{"formula": "surface reaction HCOOH_ads → CHOH_ads + O_ads on Ir(111) with 7.8 × 10¹⁴ cm⁻² of preadsorbed Cl", "case": "surface cell area 1.03 nm²", "xc": "optB88-vdW//rev-vdW-DF2", "remark": "the same calculation in rev-vdW-DF2 missed its lab check on clean surfaces' barriers; the layer rearranges into a higher form than its reference, and a lower one may exist; the search may have missed a lower arrangement of the layer", "forward activation barrier from the adsorbed reactant [eV]": 1.60, "reverse activation energy relative to the separately adsorbed products [eV]": 0.78, "apparent activation barrier, referenced to the gas-phase reactant [eV]": 1.25}